Calculated properties

r2SCAN gives an O atom (bonded to 4 In; 3.18 Å from the defect) at interstitial H (charge +1; as a hydroxyl; nearest metals In at 2.6 Å, In at 2.7 Å, In at 2.7 Å, In at 2.9 Å and In at 2.9 Å) in amorphous In2O3 (remark: not checked against measurements; a learned potential made the glass; without the cell's charged background, about 0.2 eV higher per unit of positive charge; with the core hole its sign may differ) an initial-state O 1s core-level binding energy shift relative to the O average in the defect-free film of 0.23 eV and a ΔEB(O 1s, initial state) with respect to the same site in the defect-free cell of 0.04 eV.